Simulation summary

body-centered cubic Rb, crystal structure from r2SCAN | r²SCAN with spin–orbit coupling + Boltzmann transport with a constant mean free path (remark: the same calculation in r2SCAN missed its lab check) | weak-field ordinary Hall coefficient at 295 K -5.92 ×10⁻¹⁰ m³/C
amorphous SiO<sub>2</sub> with 4.1 OH per 100 Å² of surface, reaction O-[C3H9Si]* + MoO2Cl2 → O-MoOCl2(O[C3H9Si])* at a full inhibitor layer of hexamethyldisilazane (bound by SiMe3(NHSiMe3) + H* → SiC3H9* + SiC3H11N; 2.8 per nm²), surface cell area 1.45 nm², p = 10 Pa | transition-state theory on optB88-vdW//r²SCAN+rVV10 (remark: not checked against measurements; one patch of a glass that a learned potential made; the product can fall back, so it assumes a further step that takes 1 s; the slab has a lower form; with estimated vibrations) | base-10 logarithm of the per-site net rate in s⁻¹ at 250 °C, assuming no competing reactions -10.7 | base-10 logarithm of the per-site net rate in s⁻¹ at 400 °C, assuming no competing reactions -11.1 | base-10 logarithm of the per-site net rate in s⁻¹ at 550 °C, assuming no competing reactions -11.7
gaseous AlCl(OSiMe3), name: chloro(trimethylsiloxo)aluminium | ωB97X-D3(BJ) | zero-point vibrational energy 3.205 eV
gas-phase DEA reaction BiH<sub>2</sub> + e⁻ → BiH + H⁻ | B2GP-PLYP-D3(BJ)//ωB97X-D3(BJ) (remark: not checked against measurements) | thermochemical threshold E<sub>th</sub>(0 K) 1.55 eV